SiO2 on Si0.75Ge0.25(001) coherently strained to Si, Si dangling bond (backed by two Si and one Ge, a centre of the Pb family) near the interface, 0.9 Å into the Si0.75Ge0.25 from interface 1, total charge 0, reaction: Si• + NH3 → Si-NH2 + H / HISS (remark: one path at one site in one model; the bonds that change differ from those named; the released atom ends up bonded, not free; may include a change elsewhere in the stack; not checked against measurements) / energy of the transition state relative to the neutral dangling bond alone and NH3 in the gas 0.93 eV